Formula  Symmetry  Functional  Result
alpha-Sr₂VO₄  -  DFT (PBEsol)  electronic density of states near the Fermi level (within about 0.2 eV) 0.325 states/eV per atom; electron spin polarization in an energy window around EF 82.52 %; highest spin moment of any atom 0.588 μB
LaCu₂  P6/mmm, hexagonal  revPBE+D3(BJ)  electronic density of states near the Fermi level (within about 0.2 eV) 0.607 states/eV per atom; mean magnitude of the group velocity on the Fermi surface 5.360 10⁵ m/s